Crystal  Symmetry  Functional  Result
O₄Pd₂Y  I4₁/a, #88  r2SCAN  average partial charge on yttrium by Bader partitioning 2.28 e; average partial charge on palladium by Bader partitioning 1.02 e; average partial charge on oxygen by Bader partitioning -1.08 e
CrMo₂S₄Se₂  R3m, #160  r²SCAN+rVV10  average partial charge on chromium by Bader partitioning 1.10 e; average partial charge on molybdenum by Bader partitioning 1.32 e; average partial charge on selenium by Bader partitioning -0.54 e; average partial charge on sulfur by Bader partitioning -0.66 e
Co2P  Pm  r2SCAN  average partial charge on cobalt by Bader partitioning 0.25 e; average partial charge on phosphorus by Bader partitioning -0.51 e
Ba2Pd2Zn15  R-3m  r2SCAN  average partial charge on barium by Bader partitioning 1.14 e; average partial charge on palladium by Bader partitioning -0.57 e; average partial charge on zinc by Bader partitioning -0.08 e
Ba4AgGa5Se12  P-4  r²SCAN+rVV10  average partial charge on silver by Bader partitioning 0.13 e; average partial charge on barium by Bader partitioning 1.49 e; average partial charge on gallium by Bader partitioning 1.07 e; average partial charge on selenium by Bader partitioning -0.96 e
Ni₂O₄Si  Fd-3m, #227  r²SCAN+U  average partial charge on nickel by Bader partitioning 1.35 e; average partial charge on silicon by Bader partitioning 3.30 e; average partial charge on oxygen by Bader partitioning -1.50 e
BrHMnO  C2/m, #12  r²SCAN+U+rVV10  average partial charge on manganese by Bader partitioning 1.48 e; average partial charge on oxygen by Bader partitioning -1.35 e; average partial charge on hydrogen by Bader partitioning 0.59 e; average partial charge on bromine by Bader partitioning -0.72 e
dehydrated K-natrolite (Al₂K₂O₁₀Si₃)  -  r2SCAN  average partial charge on potassium by Bader partitioning 0.90 e; average partial charge on aluminum by Bader partitioning 2.58 e; average partial charge on silicon by Bader partitioning 3.33 e; average partial charge on oxygen by Bader partitioning -1.70 e